With optB86b-vdW on r2SCAN geometries, we obtain for rhenium diffusion by exchange with a vacancy in scandium trialuminide (Al3Sc) in Pm-3m (Al-site substitutional–vacancy pair, vacancy also on the Al site) (remark: not checked against measurements; activation energies built on it missed their lab check) a migration barrier in all three dimensions of 2.35 eV and an E_saddle,max (solute hops) − E_min (solute–vacancy pair) of 2.35 eV.

Calculations on a Zn atom (bonded to 4 O; 3.30 Å from the defect) at an O vacancy holding two H (charge 0; as two H on metals; the missing O was bonded to 2 Ga and 1 Zn; nearest metals Ga at 2.0 Å, Zn at 2.0 Å, Ga at 2.3 Å, Ga at 3.2 Å and Ga at 3.2 Å) in amorphous Ga-Zn-O with Ga:Zn = 2:1 with DFT-r2SCAN (remark: not checked against measurements; a learned potential made the glass; with the core hole its sign may differ) yield a Zn 1s binding energy shift without final-state effects, relative to the Zn average in the defect-free film of 0.05 eV and an initial-state ΔBE(Zn 1s) vs. the same atom without the defect of 0.01 eV.

Calculations on the recoil ejection of SiCl(NH2) from the surface of NH2/NH-terminated a-Si3N4, reconstructed, then dosed with HCl at 3.4 nm⁻² (single trajectory, recoil energy 17.62 eV, whole SiCl(NH2) group kicked along the outward surface normal, 2 Si–N bonds to the surface, group's Si atom 1.89 Å below the topmost atom, 1.16 nm² cell, 0 K) with r2SCAN molecular dynamics (remark: a learned potential made the glass) yield a restoring force on the SiCl(NH2) group at t = 8.23 fs of 7.40 eV/Å, a restoring force on the SiCl(NH2) group at t = 16.82 fs of 8.10 eV/Å, a restoring force on the SiCl(NH2) group at t = 27.31 fs of 7.19 eV/Å, a restoring force on the SiCl(NH2) group at t = 40.81 fs of 3.58 eV/Å, a restoring force on the SiCl(NH2) group at t = 56.99 fs of 1.00 eV/Å and a restoring force on the SiCl(NH2) group at t = 74.47 fs of 0.28 eV/Å.

With rev-vdW-DF2, we obtain for an ordered monolayer of the amine C8H19N (R-NH2 → RNH2*, R = octyl) on bare hexagonal La2O3(0001) (surface density 2.99 molecules per nm², 2 in each cell) a number of gauche defects in the tails of 0 per cell, a number of adsorbate–surface bonds averaged over the molecules of 1 per molecule and a mean d(N_mol–La_surf) of 2.74 Å.

With DFT-r2SCAN, we obtain for a Ga atom (with a share of the trapped electrons; neighbours O at 1.85, 1.93 and 1.98 Å; nearest metal Ga at 2.55 Å; 1.46 Å from the defect) at an O vacancy (charge 0; the missing O was bonded to 2 Ga and 1 Zn; nearest metals Ga at 1.3 Å, Ga at 1.5 Å, Zn at 3.1 Å, Ga at 3.9 Å and In at 3.9 Å) in low-density amorphous InGaZnO4 (5.24 g/cm³) (remark: such values missed their lab check; a learned potential made the glass) a quadrupole interaction constant C_Q of the ⁷¹Ga nucleus of -26.6 MHz and an asymmetry parameter η of the electric field gradient tensor of 0.65.

Calculations on an extra V atom in amorphous Si3N4 (mean over cells' lowest sites) with DFT-r2SCAN (remark: not checked against measurements; a learned potential made the glass; the guest binds to a flaw of the glass in some cells) yield an E(3+/2+) - E_VBM of 0.47 eV and an E(2+/0) - E_VBM of 1.47 eV.

With r2SCAN+rVV10//rev-vdW-DF2, we obtain for the reaction Ti(C6H6)2* → Ti(C6H6)* + C6H6* on Si-terminated C54-TiSi2(111) precovered with 13.2 H per nm² (1.82 nm² cell) (remark: the same calculation in rev-vdW-DF2 missed its lab check on clean surfaces' barriers; the surface itself rearranges; the layer rearranges into a lower form than its reference; the layer has a lower arrangement that the search missed; counts from the reactant's rearranged layer; the search may have missed a lower arrangement of the layer; may include a further rebuilding of the surface; DFT didn't follow the whole path; the saddle is mainly another motion than the bond's breaking) a transition-state energy relative to the adsorbed reactant of 0.67 eV.

With DFT-r2SCAN, we obtain for Zr_i in amorphous Ni50Zr50 (largest-void insertion with ionic relaxation, mean of the per-site values) (remark: a learned potential made the glass) a net Bader charge on Zr in the relaxed resting position of 0.89 e, a Bader volume of Zr at its equilibrium site of 16.9 Å^3, a Zr magnetic moment at the energy minimum of 0 μB and a nearest-neighbor distance of Zr in the relaxed structure of 2.50 Å.

With DFT-r2SCAN, we obtain for an O atom (bonded to 4 Zn; 2.59 Å from the defect) at interstitial H (charge -1; as H on metal; nearest metals Zn at 1.8 Å, Ga at 1.8 Å, Zn at 2.2 Å, Zn at 2.5 Å and Zn at 2.7 Å) in amorphous In-Ga-Zn-O (In:Ga:Zn = 1:1:4) (remark: such values missed their lab check; a learned potential made the glass; usually not the lowest form at this charge) a ¹⁷O quadrupolar coupling constant C_Q of 1.69 MHz and an asymmetry parameter η of the electric field gradient tensor of 0.48.

Calculations on the aqueous cleavage of the Si-Ge bond of Si(SiH3)2(OH)-GeH3 (a cluster model of SiGe) by OH⁻ (3 further explicit waters, etchant at 1 mol/L, associative path) with ωB97M-V/SMD//B3LYP-D4 (remark: this method missed its lab check) yield a ΔE_el(separated reactants → reactant complex) of -80.3 kJ/mol, a ΔE_elec of TS1 (Si–O formation, H transfer) vs. separated reactants of -30.0 kJ/mol, an E_el(INT1, adduct) − E_el(separated reactants) of -74.0 kJ/mol, an electronic energy ΔE of intermediate 2 (after bond scission, with a new group bound to the centre) referenced to the free reactants of -89.4 kJ/mol, an electronic energy of TS3 (H transfer) relative to the separated reactants of -62.1 kJ/mol and a relative electronic energy of the product complex (separated reactants set to zero) of -140.0 kJ/mol.

Calculations on a titanium-for-hafnium substitution neighboring a lithium interstitial defect in m-hafnium dioxide (charge 0, spin 1/2, about C1 symmetry, nucleus: Li with 5 O at 1.86 to 2.10 Å, 1 Ti at 2.31 Å and 1 Hf at 2.66 Å, part of the defect, 2.31 Å from the atom with the most spin) with r2SCAN on HSE06 geometries yield an isotropic hyperfine constant a(⁷Li) of 11.0 MHz, a lithium-7 axial hyperfine parameter (A∥ − a_iso)/2 of 3.59 MHz, a ⁷Li quadrupolar coupling constant C_Q of -0.20 MHz and a site spin magnetisation (Voronoi-cell integration) of 0.035 electrons.

With transition-state theory on rev-vdW-DF2//r2SCAN+rVV10, we obtain for the reaction GeH4 → GeH3* + H* (dissociative adsorption) on bare Al(111) (1.10 nm² cell) (remark: r2SCAN+rVV10 missed its lab check on barriers) a base-10 logarithm of the per-site rate (s⁻¹, per free site) of barrier crossing from the gas at 1 Torr and 100 °C of -1.7, a base-10 logarithm of the per-site rate (s⁻¹, per free site) of barrier crossing from the gas at 1 Torr and 200 °C of -0.6, a base-10 logarithm of the per-site rate (s⁻¹, per free site) of barrier crossing from the gas at 1 Torr and 300 °C of 0.2, a base-10 logarithm of the per-site rate (s⁻¹, per free site) of barrier crossing from the gas at 1 Torr and 400 °C of 0.8, a log10(k/s⁻¹) from the adsorbed state at 100 °C of 4.5 and a log10(k/s⁻¹) from the adsorbed state at 200 °C of 6.0.

With r2SCAN with a full core hole, we obtain for an O atom (neighbours Ga at 1.90 Å (which has 6 O), Ga at 1.93 Å (5 O), In at 2.06 Å (6 O)) in amorphous In-Ga-O with In:Ga = 2:1 (pristine structure from quench run 2, 1 eV line broadening, absolute energy scale set by the measured peak of ZnO) (remark: not checked against measurements; a learned potential made the glass) an O K-edge absorption cross section at the 1st of 3 peaks of 0.99 Mb, a peak absorption cross section at the oxygen K edge (2nd peak out of 3) of 0.79 Mb and an oxygen K-edge X-ray absorption cross section at peak 3 of 3 of 0.87 Mb.

With LDA on r2SCAN+rVV10 geometries, we obtain for a slab model of the antipolar orthorhombic Pbca ZrO2 (001) surface (free-standing, 6 cation layers) (orientation indexed to a 10.1 × 5.3 × 5.1 Å cell, clean slab, 1 substitutional Ti at Zr sites in each 53 Å² lateral cell, dopants in the middle of the slab) (remark: not checked against measurements) a solution energy relative to rutile TiO2 and monoclinic ZrO2 of 0.514 eV per Ti and an absolute change on doping in the vacuum-level difference between the two faces of 0.03 eV.

Calculations on a lanthanum-for-hafnium substitution neighboring a scandium-for-hafnium substitution in ordered Hf0.5Zr0.5O2 in Pc (polar orthorhombic phase, Hf and Zr in alternate (001) planes, charge -1, spin 1/2, about C1 symmetry, nucleus: La with 8 O at 2.30 to 2.94 Å, part of the defect, 2.31 Å from the atom with the most spin) with r2SCAN on HSE06 geometries (remark: this charge is never the stable one; the isotropic part lacks core polarization) yield an isotropic part of the ¹³⁹La hyperfine tensor of 143 MHz and an anisotropic ¹³⁹La hyperfine coupling constant b (A∥ = a + 2b) of 48.6 MHz.

With DFT-r2SCAN, we obtain for an As dangling bond backed by one each of As, Ga and In, with a SH group added, near the interface of Al2O3 on As-terminated In0.5Ga0.5As(001) (within In0.5Ga0.5As at 1.3 Å from interface 2, formed by Al2O3 and the lower In0.5Ga0.5As(001) surface terminated by arsenic) (remark: one site in one model; one charge is only metastable; a lower structure may be missing; the passivant also bonds to other atoms; the passivant doesn't stay bonded at the defect; the defect moves or rebonds away from this site; a nearby site is lower; a lower state of another sort isn't counted; its depth differs with its charge; the same calculation in HSE06 missed its lab check) a trap energy E_T − E_V for the 0/-1 transition, with respect to the In0.5Ga0.5As valence band of 0.46 eV and a trap energy E_T − E_V for the 0/-2 transition, with respect to the In0.5Ga0.5As valence band of 0.38 eV.

Calculations on an isolated pair of neutral Lu atoms (lowest electronic state found, spin-unrestricted) with scalar-relativistic r2SCAN yield a total spin squared ⟨S²⟩ at an interatomic distance of 2.6 Å of 2.73.

With PBEsol on HSE06 geometries, we obtain for As on Si's site next to Ga on Si's site in α-quartz SiO2 in P3221 (charge +1, spin 1/2, about C1 symmetry, nucleus: Si with 4 O at 1.59 to 1.70 Å, 1.7 Å from the atom with the most spin) (remark: HSE06, which gave the structure, may spread the hole too far; the isotropic part lacks core polarization) a Fermi-contact hyperfine coupling a for silicon-29 of 23.6 MHz and a ²⁹Si anisotropic hyperfine parameter b (with A∥ = a + 2b) of -0.37 MHz.

Calculations on Ru(hfac)2(CO)2 adsorbed on Ru(0001) precovered with 12.6 Si per nm² (1.59 nm² cell, hfac: hexafluoroacetylacetonate) with optB88-vdW//rev-vdW-DF2 (remark: the same calculation in rev-vdW-DF2 missed its lab check on clean surfaces; an adsorbed state may be short-lived; the layer has a lower arrangement that the search missed; the search may have missed a lower arrangement of the layer; the clean surface was searched harder than the layer) yield a change in adsorption energy relative to the clean surface (positive = weaker binding) of 2.01 eV.

With r2SCAN molecular dynamics, we obtain for one impact of a neutral 5 eV F atom on Si(100)-(2×1), with one Br on each dimer atom (incident along the normal, on a line that passes 0.93 Å from Br 2.1 Å above the top and 0.70 Å from Si at the top, slab at 0 K) (remark: not checked against measurements; one trajectory, not a mean) a reflected F kinetic energy of 1.43 eV, a scattered F energy normalized to its incident energy of 28.5 %, an angle of reflection θ_r of F relative to the normal of 37 ° and an angle between the incident and final velocities of the scattered F of 143 °.

Calculations on a niobium-for-zirconium substitution neighboring a strontium-for-zirconium substitution in monoclinic zirconium oxide (charge -2, spin 1/2, about C1 symmetry, nucleus: Zr with 7 O at 2.06 to 2.27 Å, 3.41 Å from the atom with the most spin) with DFT-HSE06 (remark: hardly checked against measurements for such a metal; the isotropic part lacks core polarization) yield a Zr-91 spin-dipolar hyperfine constant A_dip (A∥ = A_iso + 2A_dip) of -0.46 MHz.

Calculations on the product complex of the gas-phase ligand exchange Pt(CH3)3Cp + Al(CH3)3 → Pt(CH3)4 + Al(CH3)2Cp (singlet) with ωB97X-D3(BJ) yield an interatomic distance R(Pt-C) for the bond cleaved during the reaction of 2.56 Å, a platinum-carbon bond order from Mayer analysis for the bond that the reaction breaks of 0.39, an interatomic distance R(Al-C) for the bond cleaved during the reaction of 2.07 Å, an aluminum-carbon bond order from Mayer analysis for the bond that the reaction breaks of 0.74, a distance between the Pt and C atoms that become bonded in the reaction of 2.33 Å and a MBO of the Pt–C bond that forms in the reaction of 0.38.

Calculations on a Ga atom (neighbours O at 1.85, 1.88, 1.89 and 1.91 Å; nearest metal Zn at 2.93 Å; 2.15 Å from the defect) at an O vacancy (charge +2; the missing O was bonded to 1 In and 2 Ga; nearest metals Ga at 1.9 Å, In at 2.0 Å, Ga at 2.2 Å, In at 2.9 Å and Ga at 3.6 Å) in amorphous In-Ga-Zn-O (In:Ga:Zn = 2:3:1) with LAK ΔSCF on r2SCAN geometries (remark: not checked against measurements; a learned potential made the glass; includes a lasting rearrangement of the glass; without the cell's charged background, about 0.2 eV higher per unit of positive charge) yield a Ga 2p binding energy relative to the average for gallium in the defect-free film of 0.45 eV.

With r2SCAN on HSE06 geometries, we obtain for a fluorine-for-oxygen substitution neighboring a lanthanum-for-zirconium substitution in zirconium orthosilicate (ZrSiO4) in I41/amd (charge +1, spin 1/2, about C1 symmetry, nucleus: Si with 4 O at 1.60 to 1.65 Å, 1.65 Å from the atom with the most spin) (remark: the defect's images may have set the spin's place; the isotropic part lacks core polarization) a Fermi-contact hyperfine coupling a for silicon-29 of 23.6 MHz and a ²⁹Si anisotropic hyperfine parameter b (with A∥ = a + 2b) of -0.70 MHz.